DFT results

When Na4ScPa3Se8 (R-3m) is calculated with r2SCAN+rVV10, the magnetization M is 0.00 μB/atom.
When Mn2Co2Ni2InAl (P-4m2) is calculated with DFT-r2SCAN, the magnetization M is 1.27 μB/atom.
When La2NSe (R3m) is calculated with DFT-r2SCAN, the magnetization M is 0.20 μB/atom.
When Rb4OsO4 (C2/m) is calculated with DFT-r2SCAN, the magnetization M is 0.00 μB/atom.
When RhCo2Mo (Cmcm) is calculated with DFT-r2SCAN, the magnetization M is 0.00 μB/atom.
We ran DFT-r2SCAN on MoCrP2 (P63/mmc) and found that its magnetization M is 0.00 μB/atom.
When U3NaCs3S8 (R-3m) is calculated with r2SCAN+rVV10, the magnetization M is 0.40 μB/atom.
When YbBaPBr (R3m) is calculated with r2SCAN+rVV10, the magnetization M is 0.02 μB/atom.
When GaHgF6 (P-1) is calculated with DFT-r2SCAN, the magnetization M is 0.12 μB/atom.
When SnMn2K3Cl9 (P-3m1) is calculated with r2SCAN+U+rVV10, the magnetization M is 0.00 μB/atom.
When Co4Zr2HfAs4 (Pm) is calculated with DFT-r2SCAN, the magnetization M is 0.00 μB/atom.
When Li5NiOF5 (P4/mmm) is calculated with r2SCAN+U, the magnetization M is 0.00 μB/atom.
We ran DFT-r2SCAN on Ga2MnTi3C2 (P3m1) and found that its magnetization M is 0.00 μB/atom.
When NpZnCsS3 (Cmcm) is calculated with r2SCAN+rVV10, the magnetization M is 0.67 μB/atom.
When Sc7Ag2Te2 (Imm2) is calculated with DFT-r2SCAN, the magnetization M is 0.22 μB/atom.
When Ga2Co4Y3 (C2/m) is calculated with DFT-r2SCAN, the magnetization M is 0.61 μB/atom.